Q: What does r²SCAN give for V2AgCu (space group P4mm)?
A: The resistivity from phonons at 300 K (in the basal plane) is 54.75 μΩ cm, the resistivity from phonons at 300 K (along c) is 85.60 μΩ cm, the electron-phonon coupling constant λ is 1.182 and the electrons' mean free path at 300 K is 1.726 nm.

Task: estimate the r²SCAN result for TiNbMo (space group Imma).
Answer: density of states within about 0.2 eV of the Fermi level 1.083 states/eV per atom, Drude plasma energy (mean over directions) 4.571 eV and resistivity times mean free path, ρλ (mean over directions) 9.771 10⁻¹⁶ Ω m²